Compound & Symmetry & Functional & Computed smallest vertical gap relative to the band gap Eg, both from DD-RSH-CAM [eV] \\
\hline
anti-K2NiF4-type Ca₄Sb₂O & - & DD-RSH-CAM with spin-orbit coupling & 0.31 \\
Y₄Zr₃O₁₂ & P-1 & DD-RSH-CAM with spin-orbit coupling & 0.10 \\
ordered SrSe₀.₂₅S₀.₇₅ & C2/m & DD-RSH-CAM with spin-orbit coupling & 0.40 \\
MgAl₂GeN₄ & Pmn2₁ & DD-RSH-CAM with spin-orbit coupling & 0.00 \\
ordered In₀.₂₅Al₀.₇₅As & P-43m & DD-RSH-CAM with spin-orbit coupling & 0.00 \\
ordered Ga₀.₅Al₀.₅Sb & R3m & DD-RSH-CAM with spin-orbit coupling & 0.00 \\
K2HfSi3O9 & P63/m & DD-RSH-CAM with spin-orbit coupling & 0.19 \\
zinc-blende indium(III) phosphide & F-43m & DD-RSH-CAM with spin-orbit coupling & 0.00 \\
AgZn₂GaS₄ & I-42m & DD-RSH-CAM with spin-orbit coupling & 0.00 \\
LaCd3(CN2)2F5 & Cm & DD-RSH-CAM with spin-orbit coupling & 0.00 \\
La₃ScO₆ & R-3 & DD-RSH-CAM with spin-orbit coupling & 0.00 \\
calcium gallate & C2 & DD-RSH-CAM with spin-orbit coupling & 0.00 \\